First-principles data

PBEsol run on AgCu2PTe4 (space group I-42m) finished: lowest optical phonon at the zone centre (negative if imaginary) = 30.99 cm⁻¹
PBEsol run on AlAs2BiGa2 (space group P3m1) finished: lowest optical phonon at the zone centre (negative if imaginary) = 20.13 cm⁻¹
PBEsol run on Ga2NbV2 (space group P4/mbm) finished: lowest optical phonon at the zone centre (negative if imaginary) = 86.72 cm⁻¹
SevenNet-l3i5 (machine-learned potential) run on Cl4F2K2S (space group I4/mmm) finished: lowest optical phonon at the zone centre (negative if imaginary) = -144.7 cm⁻¹
r2SCAN+D3(BJ) run on CSe2 (space group P4_2/mnm) finished: lowest optical phonon at the zone centre (negative if imaginary) = 31.16 cm⁻¹
MACE-MPA-0 (machine-learned potential) run on BIn3P4 (space group Amm2) finished: lowest optical phonon at the zone centre (negative if imaginary) = 55.22 cm⁻¹
HSE06 run on Li2O4U (space group Cmmm) finished: lowest optical phonon at the zone centre (negative if imaginary) = -139.1 cm⁻¹
MACE-MPA-0 (machine-learned potential) run on CaNaNbO6Pb (space group F-43m) finished: lowest optical phonon at the zone centre (negative if imaginary) = -214.7 cm⁻¹
PET-OMAD-S (machine-learned potential) run on Al2C2Mo (space group P-6m2) finished: lowest optical phonon at the zone centre (negative if imaginary) = -74.62 cm⁻¹
PBEsol run on Os6BSi2 (space group P-62m) finished: lowest optical phonon at the zone centre (negative if imaginary) = 69.82 cm⁻¹
MACE-MPA-0 (machine-learned potential) run on GaSbSc2 (space group Cmcm) finished: lowest optical phonon at the zone centre (negative if imaginary) = 50.43 cm⁻¹
PBEsol run on ordered Ba0.5Sr0.5CuSF (space group P4mm) finished: lowest optical phonon at the zone centre (negative if imaginary) = 66.11 cm⁻¹
SevenNet-l3i5 (machine-learned potential) run on HfGeSe4 (space group I41/a) finished: lowest optical phonon at the zone centre (negative if imaginary) = 41.25 cm⁻¹
SevenNet-0 (machine-learned potential) run on ordered Na0.75Li0.25O (space group Amm2) finished: lowest optical phonon at the zone centre (negative if imaginary) = 20.30 cm⁻¹
MACE-MPA-0 (machine-learned potential) run on Mn4RuGe (space group Cmmm) finished: lowest optical phonon at the zone centre (negative if imaginary) = 90.57 cm⁻¹
PET-OMat-S (machine-learned potential) run on HfIr5Sn4 (space group P4/mmm) finished: lowest optical phonon at the zone centre (negative if imaginary) = 13.19 cm⁻¹